Computed values

| Compound | Space group | System | Method | Remark | Result |
|---|---|---|---|---|---|
| Mg₄Pt₂GaSn | #187 | uniaxial strain ε = -0.5% along [11̄00] | r²SCAN | - | lattice constant a 4.477 Å; lattice constant c 8.537 Å; density 7.544 g/cm³; mean distance to the nearest neighbour 2.673 Å; shortest distance from Pt to its first shell of neighbours 2.582 Å; longest distance from Pt to its first shell of neighbours 3.015 Å |
| MoRh₃Al₂ | #123 | uniaxial strain ε = -1.5% along [001] | HSE | doubtful: the average over energy may be far from the value at the Fermi level itself, and can even change the other way | density of states within about 0.2 eV of the Fermi level 0.187 states/eV per atom |
| Zr₇Mo | #139 | - | GGA-PBEsol | - | volume 20.9 Å³ per atom |
| KBiN₂ | #227 | - | PET-OMAD-S (machine-learned potential) | - | lowest optical phonon at the zone centre (negative if imaginary) -234.7 cm⁻¹ |
| TiNi₄ | #166 | - | PET-OMat-S (machine-learned potential) | - | energy of formation -0.01 eV per atom |
| BaAl₂Ga₂O₇ | #176 | under 6 GPa | HSE | - | volume 11.8 Å³ per atom |
| Pd₈InSn₂ | #12 | - | GGA-PBEsol | - | lowest optical phonon at the zone centre (negative if imaginary) 69.20 cm⁻¹ |
| Rh₂Pd₇ | #69 | - | GGA-PBEsol | - | density 12.22 g/cm³; mean distance to the nearest neighbour 2.689 Å; lattice constant a 3.853 Å; lattice constant b 11.58 Å; lattice constant c 11.59 Å; mean distance from the Pd site to its 12 nearest neighbours 2.732 Å |
| Hf2RuAl3 | P63/mmc | +1.2% uniaxial strain along [11-20] | PET-OMat-S (machine-learned potential) | - | volume 16.9 Å³ per atom |
| BaSrPb | #129 | - | HSE | - | bulk modulus 22 GPa |
| SrPdBi2O6 | R3 | - | vdW-DF2 | - | energy of formation -1.55 eV per atom |
| Zr₂Ti₅C₃N₄ | #160 | biaxially strained by +2.4% in the (0001) plane | GFN1-xTB (tight binding) | doubtful: the cell isn't fully relaxed | energy relative to the unstrained cell 4.195 meV/atom; mean in-plane stress, positive in tension 8.599 GPa |